| compound | symmetry | method | elastic-constant Debye temperature TD [K] |
|---|---|---|---|
| LiInTe2 | R-3m, rhombohedral | DFT-PBEsol | 205.6 |
| YPdZn2Al | Imm2, orthorhombic | hybrid DFT (HSE06) | 254.4 |
| Cd4Mg2STe5 | P3m1 | DFT-PBEsol | 174.0 |
| Be2Cd3S3Se2 | R3m, rhombohedral | DFT-PBEsol | 245.2 |
| LaSbO4 | I41/a, tetragonal | HISS | 388.8 |
| Hf2ZnN | R-3m, rhombohedral | DFT (r2SCAN) | 375.2 |
| LaYSbTe | R3m | DFT-PBEsol | 239.6 |
| ordered Cd0.6Zn0.4Se0.2Te0.8 | I-4m2, tetragonal | DFT-PBEsol | 184.4 |
| La2NCl | R-3m | hybrid DFT (HSE06) | 295.1 |
| Ti2ZnSn | I4/mmm, tetragonal | DFT-PBEsol | 399.1 |
| PtAg2Cu3 | P2/m, monoclinic | DFT-PBEsol | 289.4 |
| K2H2Se | C2/c, monoclinic | PBEsol+SOC | 206.1 |
| LiHgI3 | C2/m | PET-OMat-S (machine-learned potential) | 97.42 |
| Zr3B4 | Immm, orthorhombic | DFT-PBEsol | 750.1 |
| HfNb2WN4 | Pmm2, orthorhombic | DFT-PBEsol | 622.4 |
| ordered Cd0.375Zn0.625S0.75Se0.25 | P3m1, trigonal | DFT-PBEsol | 266.6 |